DFT results

rev-vdW-DF2 predicts that an ordered monolayer of the alkene C8H8 (Ge-H* + R-CH=CH2 → Ge-CH2CH2R*, R = phenyl) on H-terminated Ge(100)-(2×1) (one H per dimer atom) (3.13 × 10¹⁴ molecules/cm², 2 per cell) has a ⟨N_bonds⟩ (molecule–surface) of 1 per molecule and a mean molecule–substrate carbon–germanium bond distance of 2.00 Å.
r²SCAN predicts that an O atom (bonded to 1 In, 1 Ga and 2 Zn at 1.81 to 2.58 Å) in InGaZnO4 (amorphous) (pristine, quenched model 3) (remark: such values missed their lab check; a learned potential made the glass) has an oxygen-17 quadrupolar coupling C_Q of -3.41 MHz and a quadrupolar asymmetry of 0.29.
r²SCAN+rVV10 gives SiMe2Cl2 adsorbed on bare cubic TaN(100), distorted (intact molecule, surface coverage 0.65 nm^-2) (remark: partly dissociated, with a bond stretched by over 18%; the thin slab distorts; the surface is metastable, as it has a lower form; at best metastable, as a reacted form is lower in r2SCAN+rVV10) an adsorption-induced deformation energy of the surface of 0.50 eV, a deformation energy of the adsorbate of 3.03 eV, an interaction energy between the distorted adsorbate and distorted surface of -6.03 eV and a nonlocal vdW term of the adsorption energy of -0.58 eV.
binary-encounter-Bethe (BEB) theory on Hartree-Fock orbitals with an ωB97M-V threshold gives gaseous SiMe3Cl (name: chlorotrimethylsilane) (remark: not checked against measurements) a total electron impact ionisation cross-section at 12 eV of 0.369 Å², a total electron impact ionisation cross-section at 15 eV of 1.61 Å², a total electron impact ionisation cross-section at 20 eV of 5.22 Å², a total electron impact ionisation cross-section at 30 eV of 10.3 Å², a total electron impact ionisation cross-section at 50 eV of 14.3 Å² and a total electron impact ionisation cross-section at 70 eV of 15.0 Å².
r²SCAN+rVV10 predicts that SiH2I2 adsorbed on fluorinated wurtzite ZnO(10-10), with 11.9 F per nm² (coverage 0.75 per nm², intact) (remark: the surface is metastable, as it has a lower form; at best metastable, as a reacted form is lower in r2SCAN+rVV10) has an adsorption-induced deformation energy of the surface of 0.06 eV, a deformation energy of the adsorbate of 0.01 eV, an interaction energy between the distorted adsorbate and distorted surface of -0.75 eV, a nonlocal vdW term of the adsorption energy of -0.40 eV, a change in zero-point vibrational energy on adsorption of 0.01 eV and a highest harmonic vibrational frequency of the adsorbate of 2281 cm-1.
scalar-relativistic MP2 predicts that a pair of neutral Ge and Br atoms in vacuum (zero of energy at infinitely separated atoms, lowest electronic state obtained) (remark: not checked against measurements) has a two-body interaction energy at 0.25 Å separation of 11332.3 eV, a two-body interaction energy at 0.6 Å separation of 1016.3 eV, a two-body interaction energy at 0.7 Å separation of 567.4 eV, a two-body interaction energy at 0.8 Å separation of 325.1 eV, a two-body interaction energy at 0.9 Å separation of 196.7 eV and a two-body interaction energy at 1 Å separation of 124.3 eV.
r²SCAN+rVV10 predicts that (In, Ta)-codoped t-ZrO2 (P42/nmc) with dopants on 6.25% and 6.25% of cation sites, respectively (relaxed lattice parameters and positions (zero stress), one Zr28In2Ta2O64 SQS, no configurational averaging) (remark: not checked against measurements) has a mean optical dielectric constant of 5.09.
r²SCAN+rVV10 gives HfO2 in the polar orthorhombic Pca2_1 structure doped with Sn at 6.25% of cation sites and containing uncompensated O vacancies at 1.56% of O sites (unstressed, one Hf30Sn2O63 special quasi-random structure, single-domain, long axis labelled 1, positive 3 along the polarization relative to the fluorite parent phase) (remark: not checked against measurements) a d33 piezoelectric coefficient of -1.9 pm/V, a d31 piezoelectric coefficient of -3.7 pm/V, a d32 piezoelectric coefficient of -2.2 pm/V, a d15 piezoelectric coefficient of -3.3 pm/V, a d24 piezoelectric coefficient of 6.3 pm/V and an effective thin-film piezoelectric constant d33,f, clamped in plane, along c of -3.56 pm/V.